Ruddlesden–Popper (RP) compound Ca2ZrO4, stress-free; HSE06 on r2SCAN+rVV10 geometries (remark: not checked against measurements); energy relative to 1 perovskite CaZrO3 + 1 rock-salt CaO 193.5 meV per formula unit